Calculated properties

crystal, symmetry, functional, remark, formation energy referenced to the Cmcm phases of Cu2O and Ag2O [meV per atom]
monoclinic CuAg3O2, #12, PET-OMat-S (machine-learned potential), doubtful: the cell and its end members may not have kept one structure, -39.06
Cu7AgO4, C2/m, DFT-r2SCAN, doubtful: the cell and its end members may not have kept one structure, 5.385